DFT results

HSE06 run on monoclinic MoP2 [P2_1] finished: density of states within about 0.4 eV of the Fermi level = 0.121 states/eV per atom
r²SCAN run on tetragonal Mg8In [I4/mmm], V_Mg^{×} (next to 1 In and 11 Mg), 27-site supercell finished: density of states within about 0.4 eV of the Fermi level = 0.397 states/eV per atom